LiGdMo2O8 (P2/c) was studied in r2SCAN+U (remark: the magnetic order is undecided), where its maximum local moment m_max equals 6.84 μB, its saturation magnetisation μ_0M_s equals 0.00 T and its energy of the lowest non-ferromagnetic order relative to the ferromagnetic state equals 0.0 meV per magnetic atom.
Within r2SCAN meta-GGA, La3YO6 (Ia-3) is found to have a net magnetization of 0.00 Bohr magnetons per atom.
Within r2SCAN meta-GGA, BeCdSi2P4 (I-42m) is found to have a formation energy per atom of -0.29 eV atom⁻¹.
The (100) surface of Li2TeS3 (P21/c) was studied in r2SCAN+rVV10, where its surface energy γ equals 0.27 J m⁻².